At the r2SCAN+rVV10 level, orthorhombic Ta$_2$VFe$_3$Sb$_3$ (Imm2, No. 44) shows a net magnetic moment μ of 0.00 μB/atom.